{"compound": "Si(110):H (1 H per top Si)", "system": "etch step Cl2(g) → Cl (on a further Si) + Cl (on the site's own Si and its neighbour H), with the surface's Si-H (the named bond) parted (the first reaction of Cl2 near the Si-H end group's bond of (*Si)(*SiH)2SiH), 1.25 nm² surface cell", "method": "transition-state theory on rev-vdW-DF2//r2SCAN+rVV10", "remark": "r2SCAN+rVV10 missed its lab check on barriers; a lower path may exist; another bond may react more easily", "log10 of the reaction rate per free site in s⁻¹ from the gas phase at 1 Torr and 25 °C": 2.7, "log10 of the reaction rate per free site in s⁻¹ from the gas phase at 1 Torr and 250 °C": 2.8, "log10 of the reaction rate per free site in s⁻¹ from the gas phase at 1 Torr and 600 °C": 3.1, "log₁₀[k(25 °C)/s⁻¹] for reaction from the adsorbed complex": 8.9, "log₁₀[k(250 °C)/s⁻¹] for reaction from the adsorbed complex": 10.4}
{"compound": "Ge(111):H (1 H per top Ge)", "system": "etch step (*Ge)SiHF2 + HF(g) → *GeH + SiHF3(g) (HF breaking the last Si-Ge back bond), 1.25 nm² surface cell", "method": "transition-state theory on rev-vdW-DF2//r2SCAN+rVV10", "remark": "r2SCAN+rVV10 missed its lab check on barriers", "log10 of the reaction rate per free site in s⁻¹ from the gas phase at 1 Torr and 25 °C": -13.7, "log10 of the reaction rate per free site in s⁻¹ from the gas phase at 1 Torr and 250 °C": -6.7, "log10 of the reaction rate per free site in s⁻¹ from the gas phase at 1 Torr and 600 °C": -2.9, "log₁₀[k(25 °C)/s⁻¹] for reaction from the adsorbed complex": -7.4, "log₁₀[k(250 °C)/s⁻¹] for reaction from the adsorbed complex": 0.8}
{"compound": "F/SiO2(0001) (α-quartz, F coverage 9.7 nm⁻²)", "system": "etch step (*O)2SiF2 + HF(g) → (*O)SiF3 + *OH (HF breaking the Si-O back bond), 1.44 nm² surface cell", "method": "transition-state theory on RPBE//r2SCAN+rVV10", "remark": "r2SCAN+rVV10 missed its lab check on barriers", "log10 of the reaction rate per free site in s⁻¹ from the gas phase at 1 Torr and 25 °C": -18.4, "log10 of the reaction rate per free site in s⁻¹ from the gas phase at 1 Torr and 250 °C": -9.4, "log10 of the reaction rate per free site in s⁻¹ from the gas phase at 1 Torr and 600 °C": -4.6}
{"compound": "dimerized Si0.5Ge0.5(100)-(2×1) with all dimer atoms singly capped by chlorine", "system": "etch step (*Ge)(*Si)GeCl2 + HCl(g) → (*Si)GeCl3 + *GeH (HCl breaking the Ge-Ge back bond; once the site has reacted with 1 HCl), at the Ge that starts bonded to Cl at 2.17, Cl at 2.18, Si at 2.41 and Ge at 2.45 Å, whose 2.45 Å bond breaks, 1.22 nm² cell", "method": "transition-state theory on r2SCAN+rVV10", "remark": "this method missed its lab check on barriers; includes the strain of a crowded layer; one random arrangement of the alloy", "log10 of the reaction rate per free site in s⁻¹ from the gas phase at 1 Torr and 25 °C": -22.7, "log10 of the reaction rate per free site in s⁻¹ from the gas phase at 1 Torr and 250 °C": -11.9, "log10 of the reaction rate per free site in s⁻¹ from the gas phase at 1 Torr and 600 °C": -6.0, "log₁₀[k(25 °C)/s⁻¹] for reaction from the adsorbed complex": -16.6, "log₁₀[k(250 °C)/s⁻¹] for reaction from the adsorbed complex": -4.8}
{"compound": "Al2O3(0001) (α phase, bare surface)", "system": "etch step CH3Cl(g) → CH3 (on 1 O) + Cl (on 1 Al) (CH3Cl breaking its C-Cl bond), 1.37 nm² surface cell", "method": "transition-state theory on ωB97M-V//r2SCAN+rVV10", "remark": "not checked against measurements", "log10 of the reaction rate per free site (s⁻¹) from the gas at 1 Torr and 250 °C": -3.1, "log10 of the reaction rate per free site (s⁻¹) from the gas at 1 Torr and 600 °C": -1.2, "log10 of the rate coefficient in s⁻¹ for crossing the activation barrier from the adsorbed state, 25 °C": -10.2, "log10 of the rate coefficient in s⁻¹ for crossing the activation barrier from the adsorbed state, 250 °C": -0.7, "log10 of the rate coefficient in s⁻¹ for crossing the activation barrier from the adsorbed state, 600 °C": 4.3}
{"compound": "otherwise H-terminated 4H-SiC(000-1) with bilayer steps", "system": "reaction SiCl3CH3(g) → SiCl2CH3* + Cl* (dissociative adsorption) at two neighbouring atoms of a step's edge (bare Si and bare Si), 2.62 nm² surface cell", "method": "transition-state theory on RPBE//r2SCAN+rVV10", "remark": "r2SCAN+rVV10 missed its lab check on barriers; a barrierless path may exist; a higher saddle may lie on the way; a spin crossing wasn't calculated; a structure isn't fully relaxed; its electronic state is in doubt", "log10 of the reaction rate per free site in s⁻¹ from the gas at 1 Torr and 1100 °C": -1.0, "log10 of the reaction rate per free site in s⁻¹ from the gas at 1 Torr and 1350 °C": -0.5, "log10 of the reaction rate per free site in s⁻¹ from the gas at 1 Torr and 1600 °C": 0.0}
{"compound": "β-Si3N4(0001) substrate with reactive-site densities of 6.0 NH2/nm² and 6.0 NH/nm²", "system": "reaction N-H* + HfBr4 → N-HfBr3* + HBr (first ligand exchange), 1.50 nm² surface cell", "method": "transition-state theory on ωB97M-V//r2SCAN+rVV10", "remark": "r2SCAN+rVV10 missed its lab check on barriers; a lower path may exist; the products lie above the transition state", "log10 of the reaction rate per free site in s⁻¹ from the gas at 1 Torr and 200 °C": 3.9, "log10 of the reaction rate per free site in s⁻¹ from the gas at 1 Torr and 300 °C": 3.1, "log10 of the reaction rate per free site in s⁻¹ from the gas at 1 Torr and 400 °C": 2.5}
{"compound": "clean Si(001)-(2×1) with one As atom in the nearest equivalent top-layer site not bonded to the reaction site", "system": "reaction AsH3(g) → AsH2* + H* (dissociative adsorption) at the two atoms of one dimer (bare Si and bare Si), 2.36 nm² surface cell", "method": "transition-state theory on r2SCAN+rVV10", "remark": "this method missed its lab check on barriers; a lower path may exist", "log10 of the reaction rate per free site in s⁻¹ from the gas at 1 Torr and 600 °C": 4.3, "log10 of the reaction rate per free site in s⁻¹ from the gas at 1 Torr and 800 °C": 4.0, "log10 of the reaction rate per free site in s⁻¹ from the gas at 1 Torr and 1000 °C": 3.9}
{"compound": "clean (110)-oriented InP surface", "system": "reaction AsH3(g) → AsH2* + H* (dissociative adsorption; AsH2 goes to the In atom and H to the P atom) at two bonded surface atoms (bare In and bare P), 1.47 nm² supercell", "method": "transition-state theory on rev-vdW-DF2//r2SCAN+rVV10", "remark": "r2SCAN+rVV10 missed its lab check on barriers", "log10 of the reaction rate per free site (s⁻¹) from the gas phase at 1 Torr and 400 °C": -1.0, "log10 of the reaction rate per free site (s⁻¹) from the gas phase at 1 Torr and 550 °C": -0.3, "log10 of the reaction rate per free site (s⁻¹) from the gas phase at 1 Torr and 700 °C": 0.3, "log10(kf/s⁻¹) at 400 °C starting from the adsorbed pre-reaction complex": 5.2, "log10(kf/s⁻¹) at 550 °C starting from the adsorbed pre-reaction complex": 6.5, "log10(kf/s⁻¹) at 700 °C starting from the adsorbed pre-reaction complex": 7.4}